Calculated properties

ALD surface step MoOCl$_{3}$* + Zn* → MoOCl$_{2}$* + ZnCl* on Mo(110) with 14.3 nm⁻² of preadsorbed Zn, lateral cell area: 1.12 nm²; r²SCAN+rVV10//rev-vdW-DF2 (remark: the same calculation in rev-vdW-DF2 missed its lab check on clean surfaces' barriers; the clean surface's value is doubtful; the top lies below the separated reactants or products); change in apparent activation energy relative to the clean surface, both measured from the gas phase 3.50 eV
elementary step CH$_{3}$CH$_{2}$I* ⟶ C$_{2}$H$_{5}$* + I* on an Ir(111) surface precovered with hexafluoroacetylacetonate at 1.9 nm⁻², 1.61 nm² cell, hfac: hexafluoroacetylacetonate; optB88-vdW//rev-vdW-DF2 (remark: the same calculation in rev-vdW-DF2 missed its lab check on clean surfaces' barriers; the clean surface's cell may differ in width; further bonds break past the saddle); change in apparent activation energy relative to the clean surface, both measured from the gas phase -0.07 eV
SiHCl$_{3}$* → SiHCl$_{2}$* + Cl* on Br-precovered, Si-terminated NbSi$_{2}$(10$\bar{1}$2) (6.5 Br/nm²), lateral cell area: 1.53 nm²; r²SCAN+rVV10//rev-vdW-DF2 (remark: the same calculation in rev-vdW-DF2 missed its lab check on clean surfaces' barriers; the surface itself rearranges; the layer rearranges into a higher form than its reference, and a lower one may exist; the clean surface's value is doubtful; it binds differently on the clean surface); change in apparent activation energy relative to the clean surface, both measured from the gas phase 3.01 eV
reaction Ru(CH2CHCH2)2(cod)* + O* → Ru(CH2CHCH2)(cod)* + CH2CHCH2O* on Ru(0001) precovered with 7.5 O per nm², 1.59 nm² cell, cod: 1,5-cyclooctadiene; optB88-vdW//rev-vdW-DF2 (remark: the same calculation in rev-vdW-DF2 missed its lab check on clean surfaces' barriers; the barrier may be too high, as the path starts above the reactants' lowest state; only an estimate, as no saddle converged; the clean surface's cell may differ in width; the clean surface's value is doubtful); change in apparent activation energy relative to the clean surface, both measured from the gas phase 0.58 eV
SiH$_{3}$Cl* → SiH$_{2}$Cl* + H* on O-precovered, Si-terminated Mo$_{3}$Si(110) (17.0 O/nm²), lateral cell area: 1.35 nm²; RPBE//rev-vdW-DF2 (remark: the layer has a lower arrangement that the search missed; the surface itself rearranges; counts from the reactant's rearranged layer; the top may be too high, as its layer is in a higher form than the reactant's; the search may have missed a lower arrangement of the layer; may include a further rebuilding of the surface; only an estimate, as no saddle converged; it binds differently on the clean surface); change in apparent activation energy relative to the clean surface, both measured from the gas phase 5.63 eV
SiH$_{3}$N(CH$_{3}$)$_{2}$* → SiH$_{2}$N(CH$_{3}$)$_{2}$* + H* on I-precovered, Si-terminated TaSi$_{2}$(10$\bar{1}$2) (6.5 I/nm²), lateral cell area: 1.53 nm²; optB88-vdW//rev-vdW-DF2 (remark: the same calculation in rev-vdW-DF2 missed its lab check on clean surfaces' barriers; the surface itself rearranges; the search may have missed a lower arrangement of the layer; it binds differently on the clean surface); change in apparent activation energy relative to the clean surface, both measured from the gas phase 2.86 eV
SiCl$_{4}$* scission to SiCl$_{3}$* + Cl* over Ni-terminated δ-phase Ni$_{2}$Si (100) (lattice axes b < a < c) carrying 3.8 preadsorbed SiCl per nm², lateral cell area: 1.05 nm²; RPBE//rev-vdW-DF2 (remark: the saddle is mainly another motion than the bond's breaking; the clean surface's value is doubtful); change in apparent activation energy relative to the clean surface, both measured from the gas phase 0.44 eV
Pt(CH$_{2}$CHCH$_{2}$)$_{2}$* → Pt(CH$_{2}$CHCH$_{2}$)(CH$_{2}$CHCH)* + H* on Si-terminated PtSi(011) (b < a < c) with 17.7 Pt nm⁻² preadsorbed, lateral cell area: 1.58 nm²; r²SCAN+rVV10//rev-vdW-DF2 (remark: the same calculation in rev-vdW-DF2 missed its lab check on clean surfaces' barriers; DFT didn't follow the whole path; it binds differently on the clean surface); change in apparent activation energy relative to the clean surface, both measured from the gas phase 1.14 eV
reaction Ni(CH2CHCH2)(Cp)* → Ni(Cp)* + CH2CHCH2* on Al/Ni-terminated NiAl(110) precovered with 4.3 C2H5 per nm², lateral cell area: 0.94 nm²; rev-vdW-DF2 (remark: this method missed its lab check on clean surfaces' barriers; the layer rearranges into a higher form than its reference, and a lower one may exist; DFT didn't follow the whole path; the clean surface's value is doubtful; it binds differently on the clean surface); change in apparent activation energy relative to the clean surface, both measured from the gas phase 0.80 eV
reaction Sc(acac)3* → Sc(CH3C(O)CHC(CH2)O)(acac)2* + H* on Al/Sc-terminated Al3Sc(111) precovered with 2.5 CH3CH(CH2)CH3 per nm², 2.03 nm² cell, acac: acetylacetonate; RPBE//rev-vdW-DF2 (remark: it binds differently on the clean surface); change in apparent activation energy relative to the clean surface, both measured from the gas phase 2.04 eV
SiH$_{3}$Cl* → SiH$_{2}$Cl* + H* on Si-terminated RhSi(011) (MnP type, b < a < c) with 15.2 F nm⁻² preadsorbed, lateral cell area: 1.58 nm²; RPBE//rev-vdW-DF2 (remark: the layer has a lower arrangement that the search missed; the surface itself rearranges; counts from the reactant's rearranged layer; the top may be too high, as its layer is in a higher form than the reactant's; may include a further rebuilding of the surface; the layer is metastable; a lower path, on which other bonds change too, may exist; only an estimate, as no saddle converged; a reactant or product has no intact minimum; it binds differently on the clean surface); change in apparent activation energy relative to the clean surface, both measured from the gas phase 3.04 eV
IrCl(CO)$_{3}$* + H* → Ir(CO)$_{3}$* + HCl* on Al/Ir-terminated IrAl(110) with 7.8 H·nm⁻² preadsorbed, lateral cell area: 1.02 nm²; RPBE//rev-vdW-DF2 (remark: the layer rearranges into a higher form than its reference, and a lower one may exist; the clean surface's value is doubtful); change in apparent activation energy relative to the clean surface, both measured from the gas phase 0.50 eV
the reaction RhF6* → RhF5* + F* on Rh(111) precovered with 9.9 F per nm², 1.01 nm² cell; optB88-vdW//rev-vdW-DF2 (remark: the same calculation in rev-vdW-DF2 missed its lab check on clean surfaces' barriers; it binds differently on the clean surface); change in apparent activation energy relative to the clean surface, both measured from the gas phase 2.57 eV
reaction Co(acac)3* → Co(acac)2* + acac* on Si-terminated CoSi2(111) precovered with 4.0 Si per nm², 1.49 nm² cell, acac: acetylacetonate; optB88-vdW//rev-vdW-DF2 (remark: the same calculation in rev-vdW-DF2 missed its lab check on clean surfaces' barriers; DFT didn't follow the whole path; it binds differently on the clean surface; the clean surface's cell may differ in width; the clean surface's value is doubtful); change in apparent activation energy relative to the clean surface, both measured from the gas phase -0.91 eV
cleavage of Si$_{2}$H$_{6}$* to 2 SiH$_{3}$* on Si-terminated tetragonal MoSi$_{2}$(112) at 16.9 nm⁻² F precoverage, lateral cell area: 1.24 nm²; optB88-vdW//rev-vdW-DF2 (remark: the same calculation in rev-vdW-DF2 missed its lab check on clean surfaces' barriers; the layer has a lower arrangement that the search missed; the surface itself rearranges; the layer rearranges into a higher form than its reference, and a lower one may exist; may include a further rebuilding of the surface; only an estimate, as no saddle converged; it binds differently on the clean surface); change in apparent activation energy relative to the clean surface, both measured from the gas phase 3.14 eV
the reaction Ru(dmbd)(CO)3* → Ru(dmbd)(CO)2* + CO* on Al-terminated RuAl(100) precovered with 1.2 dmbd per nm², 1.61 nm² cell, dmbd: 2,3-dimethylbutadiene; r²SCAN+rVV10//rev-vdW-DF2 (remark: the same calculation in rev-vdW-DF2 missed its lab check on clean surfaces' barriers; the barrier may be far too high, as the path may not begin at the reactant's lowest pose; the saddle has no imaginary mode on a rigid slab; it binds differently on the clean surface); change in apparent activation energy relative to the clean surface, both measured from the gas phase 0.14 eV
the reaction Si3H8* → SiH3SiHSiH3* + H* on Ru/Si-terminated CsCl-type RuSi(110) precovered with 14.4 Si per nm², 0.97 nm² cell; r²SCAN+rVV10//rev-vdW-DF2 (remark: the same calculation in rev-vdW-DF2 missed its lab check on clean surfaces' barriers; the surface itself rearranges; the clean surface was searched harder than the layer; it binds differently on the clean surface); change in apparent activation energy relative to the clean surface, both measured from the gas phase 3.71 eV
reaction TiI4* → TiI3* + I* on Al-terminated γ-TiAl(110) precovered with 17.5 Al per nm², lateral cell area: 1.37 nm²; optB88-vdW//rev-vdW-DF2 (remark: the same calculation in rev-vdW-DF2 missed its lab check on clean surfaces' barriers; it binds differently on the clean surface; DFT didn't follow the whole path; the clean surface's value is doubtful); change in apparent activation energy relative to the clean surface, both measured from the gas phase -1.05 eV
Si$_{2}$H$_{6}$* → SiH$_{3}$SiH$_{2}$* + H* on Cl-precovered, Si-terminated NiSi$_{2}$(111) (9.5 Cl/nm²), lateral cell area: 1.15 nm²; optB88-vdW//rev-vdW-DF2 (remark: the same calculation in rev-vdW-DF2 missed its lab check on clean surfaces' barriers; the surface itself rearranges; the layer rearranges into a higher form than its reference, and a lower one may exist; it binds differently on the clean surface); change in apparent activation energy relative to the clean surface, both measured from the gas phase 1.12 eV
transfer of one chlorine atom from SiH$_{3}$Cl* to the surface, leaving SiH$_{3}$*, on NiSi(111) (Ni/Si-terminated, 8.6 preadsorbed CO/nm²), lateral cell area: 1.16 nm²; r²SCAN+rVV10//rev-vdW-DF2 (remark: the same calculation in rev-vdW-DF2 missed its lab check on clean surfaces' barriers; the barrier may be too high, as the path starts above the reactants' lowest state; the surface itself rearranges; the layer rearranges into a higher form than its reference, and a lower one may exist; the clean surface was searched harder than the layer); change in apparent activation energy relative to the clean surface, both measured from the gas phase 1.81 eV
reaction AlH3(N(CH3)3)* → AlH2(N(CH3)3)* + H* on Al-terminated Al3Ti(110) precovered with 7.1 Br per nm², lateral cell area: 1.4 nm²; r²SCAN+rVV10//rev-vdW-DF2 (remark: the same calculation in rev-vdW-DF2 missed its lab check on clean surfaces' barriers; the layer has a lower arrangement that the search missed; the surface itself rearranges; the layer rearranges into a higher form than its reference, and a lower one may exist; the search may have missed a lower arrangement of the layer; may include a further rebuilding of the surface; it binds differently on the clean surface); change in apparent activation energy relative to the clean surface, both measured from the gas phase 0.49 eV